[SevenNet-l3i5 (machine-learned potential)] AgCaF3 (R3c): c44 = 19.92 GPa, Voigt-Reuss-Hill Poisson ratio ν_VRH = 0.360, polycrystalline longitudinal sound velocity = 4.392 km/s, S-wave velocity of the polycrystalline material = 2.051 km/s, Debye temperature Θ_D from the average sound velocity = 270.7 K
[GGA-PBEsol] MgK2H4 (I4/mmm), (001) slab, 6.7 Å thick: EA = 0.7 eV